Simulation summary

NbAlO<sub>4</sub> (I4<sub>1</sub>md), +2.25% shear strain between [001] and [100] by hybrid DFT (HSE06) → theoretical bandgap energy 3.77 eV
ordered Hf<sub>0.5</sub>Ti<sub>0.5</sub>Zn (P4/mmm) by vdW-DF2 → theoretical bandgap energy 0.00 eV